[r2SCAN] ordered Hf0.6Ti0.4N (I4/mmm), neutral hafnium vacancy (site 2 of 2), 50-atom simulation cell: mean outward shift of the defect site's first shell of neighbours = 0.087 Å, largest shift of a host atom = 0.159 Å
[r2SCAN] BaRh3B2 (P6/mmm), Fe substituting for Rh, 1 in 18: substitution energy = 1.85 eV
[PBEsol] Ta-Cr-Pd compound Ta2CrPd9 (P4/mmm), neutral palladium vacancy (site 1 of 4), 24-atom simulation cell: mean outward shift of the defect site's first shell of neighbours = -0.010 Å, largest shift of a host atom = 0.023 Å
[LDA] MgCd4SeTe4(010) (Cm), 9.1 Å thick film: calculated smallest direct gap = 1.484 eV
[PBEsol+SOC] OsO2Cl2 (I4/mmm), nanosheet, 1-layer (remark: doubtful): magnetic moment = 0.02 μB per atom
[HISS] barium lanthanum ruthenium sulfide (Ba2LaRuS6) (Fm-3m) (remark: not the ground state): largest spin moment on one atom = 2.098 μB
[r2SCAN] Ba-Ag-Zn-Al compound Ba2Ag3ZnAl4 (P-4m2): density of states within about 0.4 eV of the Fermi level = 0.584 states/eV per atom
[MS0] Ta2AlC MAX phase (P6_3/mmc), iridium replacing tantalum, 1 out of 16 (remark: doubtful: it includes the strain energy of another functional's geometry): substitution energy = 2.24 eV